r²SCAN predicts that YGaCO (space group R-3m) (at the lattice parameters of ScGaCO) (remark: without LO-TO splitting) has a top optical phonon of 774 cm⁻¹.
MACE-MPA-0 (machine-learned potential) predicts that Sr2IrAgC (space group P4/mmm) (remark: without LO-TO splitting) has a top optical phonon of 635 cm⁻¹.
GGA-PBEsol predicts that TaAg2Cu3 (space group P4mm) (under 16 GPa pressure) (remark: without LO-TO splitting) has a top optical phonon of 272 cm⁻¹.
PET-OMat-S (machine-learned potential) gives MoCr7 (space group I4/mmm) (remark: without LO-TO splitting) a top optical phonon of 315 cm⁻¹.